DFT results

TaSbNbVO₁₀ (space group Pm) was studied in DFT-PBEsol (remark: doubtful: the cell and its end members may not have kept one structure), where its formation energy referenced to the Pm phases of Ta₂NbVO₁₀ and Sb₂NbVO₁₀ equals 2.203 meV/atom.